Calculations on orthorhombic Ca3PSb (space group Pmmn, orthorhombic) with DD-r2SCANH yield an optical absorption threshold at 10 per micron of 2.348 eV, a R at 589 nm of 30.54 %, an index of refraction at 589 nm of 3.468, a 589 nm extinction coefficient of 0.097, an index of refraction at 193 nm of 1.375 and a 193 nm extinction coefficient of 1.973.

With DFT (PBEsol), we obtain for cubic magnesium telluride (space group F-43m, cubic) (under uniaxial strain of -4.5% in the [111] direction, other dimensions fixed) an optical absorption threshold at 10 per micron of 3.542 eV, a R at 589 nm of 21.44 %, an index of refraction at 589 nm of 2.724, a 589 nm extinction coefficient of 0.000, an index of refraction at 193 nm of 1.532 and a 193 nm extinction coefficient of 2.543.

With DFT (r2SCAN), we obtain for Pb2H3Cl (space group P-3m1) (on the lattice of Pb2H3Br) an optical absorption threshold at 10 per micron of 2.219 eV, a R at 589 nm of 35.61 %, an index of refraction at 589 nm of 3.958, a 589 nm extinction coefficient of 0.086, an index of refraction at 193 nm of 1.175 and a 193 nm extinction coefficient of 2.095.

Calculations on tetragonal GeHg2Te4 (space group I-42m, tetragonal) with SCAN0 yield an optical absorption threshold at 10 per micron of 2.330 eV, a R at 589 nm of 32.46 %, an index of refraction at 589 nm of 3.635, a 589 nm extinction coefficient of 0.213, an index of refraction at 193 nm of 1.714 and a 193 nm extinction coefficient of 1.927.

With rSCAN, we obtain for tetragonal cadmium tin phosphide (space group P-4m2, tetragonal) an optical absorption threshold at 10 per micron of 1.527 eV, a R at 589 nm of 31.31 %, an index of refraction at 589 nm of 3.333, a 589 nm extinction coefficient of 0.796, an index of refraction at 193 nm of 1.464 and a 193 nm extinction coefficient of 2.459. Experimentally, CdSnP2 (chalcopyrite, I-42d) has a refractive index of 3.1 (at 1600 nm).

With HSE03, we obtain for rhombohedral Co2CrGaO6 (space group R3, rhombohedral) (+0.8% equibiaxial strain in (0001)) an optical absorption threshold at 10 per micron of 2.704 eV, a R at 589 nm of 31.90 %, an index of refraction at 589 nm of 3.596, a 589 nm extinction coefficient of 0.000, an index of refraction at 193 nm of 2.382 and a 193 nm extinction coefficient of 1.333.

Calculations on rhombohedral O3RbSn2Tl (space group R-3m, rhombohedral) (at the lattice parameters of CsRbSn2O3) with hybrid DFT (HSE06) yield an optical absorption threshold at 10 per micron of 2.264 eV, a R at 589 nm of 23.66 %, an index of refraction at 589 nm of 2.893, a 589 nm extinction coefficient of 0.031, an index of refraction at 193 nm of 1.632 and a 193 nm extinction coefficient of 0.970.

Calculations on monoclinic Hg2S3TeZn2 (space group Cm, monoclinic) with DFT (r2SCAN) yield an optical absorption threshold at 10 per micron of 2.218 eV, a R at 589 nm of 25.83 %, an index of refraction at 589 nm of 3.008, a 589 nm extinction coefficient of 0.398, an index of refraction at 193 nm of 1.967 and a 193 nm extinction coefficient of 1.833.

With rSCAN, we obtain for Ba2OTe (space group P4/nmm) (-3% biaxial strain in the (001) plane) an optical absorption threshold at 10 per micron of 3.207 eV, a R at 589 nm of 18.56 %, an index of refraction at 589 nm of 2.514, a 589 nm extinction coefficient of 0.008, an index of refraction at 193 nm of 2.099 and a 193 nm extinction coefficient of 1.668.

With GW (G0W0 from HSE06), we obtain for monoclinic AlAuSe4Sn (space group C2, monoclinic) (I-4 site ordering) an optical absorption threshold at 10 per micron of 1.989 eV, a R at 589 nm of 31.90 %, an index of refraction at 589 nm of 3.524, a 589 nm extinction coefficient of 0.482, an index of refraction at 193 nm of 2.358 and a 193 nm extinction coefficient of 1.869.

Calculations on orthorhombic AlGaIn2N4 (space group Amm2, orthorhombic) (under uniaxial strain of +1% in the [100] direction, other dimensions fixed) with DFT (PBEsol) yield an optical absorption threshold at 10 per micron of 2.445 eV, a R at 589 nm of 21.47 %, an index of refraction at 589 nm of 2.664, a 589 nm extinction coefficient of 0.380, an index of refraction at 193 nm of 2.246 and a 193 nm extinction coefficient of 1.550.

With GW (G0W0 from r2SCAN), we obtain for rhombohedral Ca3F18GeSn2 (space group R32, rhombohedral) an optical absorption threshold at 10 per micron of 10.80 eV, a R at 589 nm of 2.160 %, an index of refraction at 589 nm of 1.345, a 589 nm extinction coefficient of 0.000, an index of refraction at 193 nm of 1.387 and a 193 nm extinction coefficient of 0.000.

Calculations on monoclinic F3H (space group P2_1/m, monoclinic) with rev-vdW-DF2 yield an optical absorption threshold at 10 per micron of 3.244 eV, a R at 589 nm of 3.896 %, an index of refraction at 589 nm of 1.492, a 589 nm extinction coefficient of 0.000, an index of refraction at 193 nm of 1.493 and a 193 nm extinction coefficient of 0.044.

Calculations on orthorhombic calcium orthostannate (space group Fddd, orthorhombic) with DFT (PBEsol) yield an optical absorption threshold at 10 per micron of 3.553 eV, a R at 589 nm of 12.71 %, an index of refraction at 589 nm of 2.108, a 589 nm extinction coefficient of 0.000, an index of refraction at 193 nm of 2.212 and a 193 nm extinction coefficient of 0.825.

Calculations on CuCd2GaS4 (space group Pmn21) with GW (G0W0 from r2SCAN) yield an optical absorption threshold at 10 per micron of 3.036 eV, a R at 589 nm of 20.53 %, an index of refraction at 589 nm of 2.627, an index of refraction at 193 nm of 2.462 and a 193 nm extinction coefficient of 1.709.

Calculations on 2H-tungsten diselenide (shear strain of +3.38% between the [1-100] and [11-20] directions) with DFT (r2SCAN) yield an optical absorption threshold at 10 per micron of 1.775 eV, a R at 589 nm of 38.58 %, an index of refraction at 589 nm of 4.226, a 589 nm extinction coefficient of 0.460, an index of refraction at 193 nm of 1.818 and a 193 nm extinction coefficient of 2.396. Experimentally, unstrained WSe2 (P63/mmc) has a refractive index of 4.5 (at 589 nm, only one index listed).